Crystal & Space group & Functional & Remark & Mixing energy relative to Rb$_{4}$HFBr$_{2}$ and Cs$_{4}$HFBr$_{2}$ in the P2/m structure [meV/atom] \\
\hline
Cs2Rb2HFBr2 & P2/m & SevenNet-0 (machine-learned potential) & doubtful: the cell and its end members may not have kept one structure & 11.15 \\